Calculated properties

[MACE-MPA-0 (machine-learned potential)] Pt4Co2Ge3 in No. 38, (001) plane strained biaxially by +0.5%: volume per atom = 14.5 Å³/atom